At the DFT-PBEsol level, monoclinic TiTa<sub>4</sub>Mo in C2/m, monoclinic (+1.5% uniaxial strain along [100]) (remark: without LO-TO splitting) shows a highest optical phonon frequency at Γ of 241 cm^-1.

At the PET-OMat-S (machine-learned potential) level, orthorhombic In<sub>5</sub>PAs<sub>2</sub>Sb<sub>2</sub> in Imm2, orthorhombic shows a bulk modulus K of 44 GPa.

At the DFT-r2SCAN level, trigonal Ga<sub>2</sub>AlPN<sub>2</sub> in P3m1, trigonal shows a ρ<sub>calc</sub> of 4.460 g/cc, a mean nearest-neighbor separation of 1.987 Å, a unit-cell edge length a of 3.391 Å, a lattice constant c of 8.427 Å and a N-site bond length averaged over the 4 nearest neighbours of 2.015 Å.

According to DFT-r2SCAN, NaCoF6 in R-3 (on the lattice of NaIrF6) (remark: doubtful: two programs disagree under PBEsol) has a largest local spin magnetic moment μ<sub>spin</sub> of 1.410 μ_B.

At the r2SCAN+D3(BJ) level, WVS3Se in P3m1 (+1.5% biaxial strain in the (0001) plane) shows a unit-cell edge length a of 3.253 Å, a lattice constant c of 12.26 Å, a ρ<sub>calc</sub> of 6.060 g/cc, a mean nearest-neighbor separation of 2.413 Å, a minimum first-shell distance around V of 2.375 Å and a maximum first-shell bond length around vanadium of 2.378 Å.

According to rVV10, hexagonal DyHBr<sub>2</sub> in P6<sub>3</sub>/mmc, hexagonal has a largest local spin magnetic moment μ<sub>spin</sub> of 4.781 μ_B.

According to HSEsol, GeSbS3 in R-3 (on the lattice of GeSbSe3) has a computed band gap of 0.98 eV.

According to DFT-r2SCAN, YInSc2Al2N6 in Cm has a lowest zone-centre optic mode frequency (negative when imaginary) of 136.0 cm^-1, an orientationally averaged electronic relative permittivity ε<sub>r</sub>,∞ of 7.522 and an orientationally averaged refractive index in the long-wavelength limit of 2.743.

According to DFT (LDA), LaGa3Al in I4mm has a computed band gap of 0.00 eV.

According to DFT (LDA), beta1-Cu<sub>3</sub>Al in Fm-3m, cubic (+1.5% uniaxial strain along [111]) has a density of electronic states g(E) within roughly 0.2 eV on either side of the Fermi level of 0.267 states/eV per atom and a mean Fermi velocity ⟨v<sub>F</sub>⟩ of 11.77 10⁵ m/s.

At the DFT-PBEsol level, monoclinic Sc<sub>2</sub>Se<sub>3</sub> in C2/m, monoclinic (remark: without LO-TO splitting) shows a highest optical phonon frequency at Γ of 300 cm^-1.

At the MACE-MPA-0 (machine-learned potential) level, RuPtTi₂Si₂ in #31 (remark: without LO-TO splitting) shows a highest optical phonon frequency at Γ of 394 cm^-1.